HISS predicts that As at the Hf position (As_{Hf}) in monoclinic HfO2 (#14) (net spin moment: 1 μB for charge -2, 0 μB for charge -3) (remark: one charge is never the lowest (negative U); the same atoms are lower as another defect; the host also self-traps holes; such values missed their lab check) has an emission FWHM at 0 K for hole capture in charge state -3 of 0.51 eV.
r2SCAN on r2SCAN+rVV10 geometries predicts that the reaction La-O + HF → La-F + H-O of one molecule with one La-O bond in La2O3 glass (for cleavage of one 2.39 Å bond chosen for its low transition- and final-state energies, with attack on La bound to 6 O and the leaving O bridging 3 La at 105° and 106° to the cleaved bond) (remark: the same calculation in r2SCAN+rVV10 missed its lab check on reaction energies; a learned potential made the glass; other bonds change too; the search is unsure in glasses with a metal; the molecule falls apart with no barrier; the attacked bond doesn't fully break) has an E(product) − E(empty glass) − E(free molecule) of -3.02 eV.